Calculations on an O atom (bonded to 2 In and 2 Zn at 1.98 to 2.20 Å) in amorphous InGaZnO4 with a low mass density of 4.75 g cm⁻³ (quenched structure 2, no defects) with HSE06 on r2SCAN geometries (remark: such values missed their lab check; a learned potential made the glass) yield a ¹⁷O QCC (C_Q) of -2.59 MHz.